Calculated properties

trigonal ordered CuCl₀.₇₅Br₀.₂₅ [P3m1], uniaxially strained by +1.2% along [11̄00]
functional: PBEsol
remark: doubtful
uniaxial stress σ (positive in tension): 0.386 GPa

TiRuIrAl [P4mm], +3% uniaxial strain along [001]
functional: r2SCAN
uniaxial stress σ (positive in tension): 10.27 GPa

FeCoO2 [P3m1], +1.5% uniaxial strain along [0001], other dimensions held
functional: PBEsol
remark: doubtful
uniaxial stress σ (positive in tension): 3.031 GPa

tetragonal ordered PbS₀.₂₅Se₀.₇₅ [P4/mmm], -4.5% axial strain along [001] at fixed cross-section
functional: PBEsol
uniaxial stress σ (positive in tension): -8.091 GPa

hexagonal WO₃ [P6/mmm], uniaxially strained by +3% along [11̄00]
functional: PBEsol
uniaxial stress σ (positive in tension): 10.54 GPa

monoclinic BiSbTe₃ [P2/m], uniaxially strained by +2% along [010]
functional: vdW-DF-cx
uniaxial stress σ (positive in tension): 0.932 GPa

monoclinic RbAu₃S₂ [C2/m], uniaxially strained by -2.25% along [010]
functional: r2SCAN
uniaxial stress σ (positive in tension): -3.689 GPa

stannite-type Cu₂CdSiTe₄, uniaxially strained by +2.4% along [110]
functional: PBEsol
remark: doubtful
uniaxial stress σ (positive in tension): 1.389 GPa